Computed values

Sn2PbSi5 (space group Cm, #8) by LAK -> enthalpy of formation 0.2 eV per atom
PdAuIn2 (space group P-3m1) by DFT (PBEsol) -> enthalpy of formation -0.4 eV per atom